Simulation summary

When the (001) surface plane of Sc-Co compound Sc$_{5}$Co$_{2}$ (space group C2/c, No. 15) (15.8 Å thick) is calculated with SOGGA, the electronic DOS in a window of about ±0.2 eV centered on the Fermi energy is 1.128 states/eV per atom.
When the Nb-Mo compound Nb$_{4}$Mo$_{5}$ (space group P$\bar{3}$m1, No. 164) is calculated with DFT-r2SCAN, the cell parameter a is 4.524 Å and the unit cell dimension c is 8.419 Å.
When an atomically thin sheet of As$_{2}$Ge$_{3}$P (space group C2/m, No. 12) (2L) is calculated with rVV10, the electron affinity χ is 4.3 eV.
We ran DFT-r2SCAN on the Rh-Ru-Ni compound RhRu$_{3}$Ni$_{2}$ (space group Pm, No. 6) (remark: doubtful: a missing or small moment may come from starting with too little spin, or none) and found that its cell volume per atom is 13 Å^3/atom.
When a neutral Cu vacancy (site 4 of 5) in AuCu7Sn8 (space group P2/m) (32-atom cell) is calculated with DFT-PBEsol, the electronic DOS in a window of about ±0.4 eV centered on the Fermi energy is 0.344 states/eV per atom.
We ran MACE-MPA-0 (machine-learned potential) on the neutral Si vacancy (site 2 of 2) in C$_{7}$Si$_{6}$Sn (space group R3, No. 146) (28-atom supercell, elemental reference states) and found that its E$_{f}$ is 5.8 eV.
When Al$_{2}$As$_{5}$Ga$_{6}$N$_{3}$ (space group P1, No. 1) is calculated with DFT-PBEsol, the theoretical energy separation between the highest filled and lowest empty states is 0.000 eV.
We ran rVV10 on an atomically thin sheet of Sb$_{2}$Sc$_{2}$Se$_{3}$Te$_{3}$ (space group Cm, No. 8) (layer number N = 1) (remark: doubtful) and found that its ionization potential is 5.0 eV.
When the neutral Cr vacancy (site 1 of 2) in Cr$_{2}$GeMnSe$_{6}$ (space group R3, No. 146) (simulation box of 30 atoms) is calculated with DFT-PBEsol, the electronic DOS in a window of about ±0.4 eV centered on the Fermi energy is 0.378 states/eV per atom, the spin polarisation in the vicinity of the Fermi level is 30.91 %, the net spin magnetization integrated over the cell is 21.78 μ_B and the max. atomic spin moment m$_{s}$ is 3.096 μ_B.
We ran DFT-HSE06 on MgPd2Zn (space group P4/mmm) and found that its C33 is 159.5 GPa, its C44 is 80.91 GPa, its Voigt-Reuss-Hill Poisson ratio ν$_{VRH}$ is 0.285, its longitudinal sound velocity v$_{l}$ (polycrystalline) is 4.879 km s⁻¹, its transverse elastic wave velocity in the polycrystal is 2.674 km s⁻¹ and its elastic Debye temperature θ$_{D}$ is 361.1 K.
We ran rVV10 on the zirconium molybdenum germanide Zr$_{2}$MoGe$_{6}$ (space group C222, No. 21) and found that its electronic DOS in a window of about ±0.4 eV centered on the Fermi energy is 0.332 states/eV per atom.
We ran DFT-PBEsol on substitutional As in Ni (space group Fm$\bar{3}$m, No. 225) (1-in-27 replacement) and found that its cell parameter a is 3.473 Å, its average of the 12 shortest interatomic distances from the doping site is 2.467 Å and its relative variation of the volume per atom is 0.803 %.
We ran DFT-HSE06 on AsCdPSn (space group I2$_{1}$2$_{1}$2$_{1}$, No. 24) (remark: doubtful: it includes the strain energy of another functional's geometry) and found that its mixing energy relative to CdSnAs$_{2}$ and CdSnP$_{2}$ in the P$\bar{4}$m2 structure is 2.273 meV/atom.
When Cl$_{4}$I$_{2}$K$_{2}$Te (space group I4/mmm, No. 139) is calculated with RS-DDH, the median optical transition energy is 6.828 eV.
When a (001) film of Ta5Mo2 (about 14 Å thick ({310} on the underlying cubic axes), with Hf for the outermost Ta) is calculated with DFT (LDA), the electronic DOS in a window of about ±0.2 eV centered on the Fermi energy is 1.031 states/eV per atom.
When a thin film exposing the (001) face of iridium bismuth oxide IrBiO$_{4}$ (thickness ≈ 7 Å, indices referred to the ordered cell, As substituted for the outermost Bi) is calculated with DFT-HSE06, the theoretical band gap is 0.3 eV.
When WCoNi2 (space group I4/mmm) is calculated with r2SCAN-L (remark: doubtful: it includes the strain energy of another functional's geometry), the heat of formation is 0.0 eV atom⁻¹.
We ran DFT-r2SCAN on a (11-20) film of BaGeAs (about 9 Å thick, with P for the outermost As) and found that its vacuum work function is 3.0 eV.
We ran SevenNet-l3i5+D3(BJ) (machine-learned potential) on F$_{2}$O$_{3}$Sr$_{4}$ (space group C2/m, No. 12) and found that its heat of formation is -3.2 eV atom⁻¹.
We ran DFT-HSE06 on the (110) surface plane of V-Fe-Ga compound VFeGa (space group I4mm, No. 107) (18.1 Å thick) and found that its theoretical band gap is 0.0 eV.
When an atomically thin sheet of 2H-NbTe$_{2}$ (3L) is calculated with LDA (VWN), the electronic DOS in a window of about ±0.2 eV centered on the Fermi energy is 1.017 states/eV per atom.
We ran M11 on Ga$_{2}$STe$_{2}$ (space group Imm2, No. 44) and found that its theoretical max. energy gap near E$_{F}$ is 6.744 eV and its theoretical energy separation between the highest filled and lowest empty states is 6.744 eV.
We ran r2SCAN+SOC on In-site Ga (site 1 of 2) in strontium indium oxide Sr$_{9}$In$_{3}$O$_{2}$ (space group P$\bar{3}$, No. 147) (1-in-9 replacement) and found that its electronic DOS in a window of about ±0.4 eV centered on the Fermi energy is 0.772 states/eV per atom.
We ran optB88-vdW on an alpha-cristobalite O$_{2}$Si(001) slab (5.3 Å thick) and found that its electron affinity χ is 4.2 eV. When O2Si (amorphous) is measured, the electron affinity is 0.9 eV (298 K).
When a neutral O interstitial defect in thallium zirconium telluride Tl$_{4}$ZrTe$_{4}$ (space group C2/m, No. 12) (simulation box of 27 atoms) is calculated with DFT-HSE06, the theoretical max. energy gap near E$_{F}$ is 1.448 eV and the theoretical energy separation between the highest filled and lowest empty states is 1.448 eV.
We ran HSE03 on the (100) surface plane of yttrium scandium antimonide YScSb (space group P4/nmm, No. 129) (10.7 Å thick) and found that its theoretical band gap is 0.0 eV.
We ran OFR2 on the Hf-Mn-Sn compound Hf$_{6}$MnSn$_{2}$ (space group P$\bar{6}$2m, No. 189) and found that its electronic DOS in a window of about ±0.4 eV centered on the Fermi energy is 0.857 states/eV per atom.
When Zn-site Sn in B1 OZn (1-in-27 replacement) is calculated with DFT-HSE06, the theoretical max. energy gap near E$_{F}$ is 1.741 eV and the theoretical energy separation between the highest filled and lowest empty states is 1.035 eV. When undoped OZn (P63mc) is measured, the band gap is 3.4 eV (298 K).
We ran PET-MAD-S 1.6 (machine-learned potential) on La2Au2CuPt3 (space group Cm) and found that its K$_{0}$ is 106 GPa.
We ran DFT (LDA) on Al-site W in cubic AlSb (1-in-27 replacement) (remark: doubtful: it includes the strain energy of another functional's geometry) and found that its substitutional energy is 4.4 eV.
We ran SCAN on a neutral F interstitial defect in cadmium zinc oxide CdZnO$_{2}$ (space group Cmmm, No. 65) (32-atom supercell, elemental reference states) (remark: doubtful: it includes the strain energy of another functional's geometry) and found that its E$_{f}$ is -1.5 eV.
We ran DFT-PBEsol on a neutral Fe-on-Cr antisite in manganese chromium iron oxide Mn$_{2}$Cr$_{3}$FeO$_{8}$ (space group R$\bar{3}$m, No. 166) (simulation box of 28 atoms) and found that its theoretical energy separation between the highest filled and lowest empty states is 0.000 eV.